[PBEsol on HSE06 geometries] theta-Al2O3, F–vacancy defect pair (F_O–V_O), charge 0, spin 1/2, on the O site with 3 Al at a mean 1.83 Å and the O site with 3 Al at a mean 1.79 Å, about C1 symmetry, nucleus: Al with 3 O at 1.78 to 1.84 Å and 1 Al at 2.46 Å, 2.46 Å from the atom with the most spin: quadrupole coupling eQVzz/h of ²⁷Al = 12.6 MHz, net spin on the atom (in its Voronoi cell) = 0.154 electrons
[HSE06 hybrid DFT] AlN, Sc–Si defect pair (Sc_Al–Si_Al), charge 0, spin 1/2, about C1 symmetry, nucleus: Al with 4 N at 1.86 to 1.91 Å, 5.29 Å from the atom with the most spin: quadrupole coupling eQVzz/h of ²⁷Al = 2.30 MHz, field-gradient asymmetry η = 0.51, net spin on the atom (in its Voronoi cell) = 0.011 electrons, net s spin on the atom (in its PAW sphere) = 0.003 electrons, net p spin on the atom (in its PAW sphere) = 0.003 electrons, net d spin on the atom (in its PAW sphere) = 0.001 electrons